Computed values

[r²SCAN+U] monoclinic Mn2VO3(PO4) (Cm), neutral O vacancy: M_tot(with vacancy) − M_tot(pristine) = 2 μ_B